MgBa2As2 [Ibam, No. 72] by PET-OMAD-S (machine-learned potential) => bulk modulus 37 GPa
MgHg2STe2 [I-4m2, No. 119] by optPBE-vdW => bulk modulus 37 GPa
SnW3 [Pm-3n, No. 223] by PET-OMAD-S (machine-learned potential) => bulk modulus 246 GPa
Ag3Pt5 [Amm2, No. 38] by PET-OMat-S (machine-learned potential) => bulk modulus 172 GPa
Hg4CdS5 [I-4, No. 82] by PBEsol => bulk modulus 60 GPa
Hg6TeS5 [P31m, No. 157] by LDA => bulk modulus 66 GPa
SrNi2O6 [P-31m], on the lattice of SrPt2O6 by PET-OMat-S (machine-learned potential) => bulk modulus 36 GPa
TiRh4Zn2Ge [P4/mmm] by HSE06 => bulk modulus 216 GPa
SnAuSr2 [Amm2, No. 38], in the unit cell of Sr2AuAl by r²SCAN => bulk modulus 43 GPa
In4Fe [Im-3m, No. 229] by PBEsol => bulk modulus 70 GPa
InGaSeTe [P-6m2] by MACE-MPA-0+D3(BJ) (machine-learned potential) => bulk modulus 27 GPa
rhombohedral perovskite AlBiO3 by PBEsol => bulk modulus 141 GPa
W2B3 [Cmcm] by MACE-MPA-0 (machine-learned potential) => bulk modulus 350 GPa
Ni2RhIrMo4 [P4/mmm, No. 123] by r²SCAN => bulk modulus 282 GPa
VNbS5 [P4/nmm, No. 129] by PET-MAD-S 1.6 (machine-learned potential) => bulk modulus 28 GPa
Li2SnF6 [P-31m], on the lattice of Li2PbF6 by SevenNet-0 (machine-learned potential) => bulk modulus 41 GPa
Tl2Al3P3S3 [Pmm2] by PET-OMat-S (machine-learned potential) => bulk modulus 39 GPa
GaNiPtCo [P4/nmm, No. 129] by MACE-MPA-0 (machine-learned potential) => bulk modulus 183 GPa
NiPt6Co [P4/mmm, No. 123] by PET-OMat-S (machine-learned potential) => bulk modulus 219 GPa
CdNaF3 [R3c, No. 161], in the unit cell of NaHgF3 by LDA (remark: doubtful: it relaxed to a cell whose proportions differ from the given one's by over 8%) => bulk modulus 60 GPa
InNi4Ga3 [R-3m] by MACE-MPA-0 (machine-learned potential) => bulk modulus 126 GPa
LuCaSi2 [Amm2, No. 38] by r²SCAN => bulk modulus 77 GPa
Cd6W [Fm-3m, No. 225] by PBEsol => bulk modulus 90 GPa
PdMnFe2 [Fm-3m, No. 225] by PBEsol => bulk modulus 153 GPa
wurtzite ZnPo by HSE06 => bulk modulus 40 GPa
InCa2 [P-62m, No. 189] by PBEsol => bulk modulus 30 GPa
AlInS3 [Pm-3m, No. 221] by SevenNet-0 (machine-learned potential) => bulk modulus 70 GPa
B2 InPd by MACE-MPA-0 (machine-learned potential) => bulk modulus 105 GPa
Nb3W2C5 [R-3m, No. 166] by PET-OMAD-S (machine-learned potential) => bulk modulus 303 GPa
D022 VAl3 [I4/mmm] by PET-OMat-S (machine-learned potential) => bulk modulus 121 GPa
CdS [R-3m, No. 166] by rev-vdW-DF2 => bulk modulus 29 GPa [observed: CdS (P63mc): bulk modulus 61.5 GPa]
PbTe [P63/mmc, No. 194], starting model isostructural with NiAs by r²SCAN => bulk modulus 41 GPa [observed: PbTe (Fm-3m): bulk modulus 41.1 GPa (303 K)]